DFT results

otherwise H-covered Ge(110), reaction SnCl3* + H* → SnCl2* + HCl(g) (elimination from an adsorbed fragment; the group's Cl leaves with the other site's H) at two bonded surface atoms (Ge-SnCl3 and Ge-H), 1.36 nm² cell; RPBE//r²SCAN+rVV10 (remark: not checked against measurements); E_rxn to the isolated products, best site sampled: 0.55 eV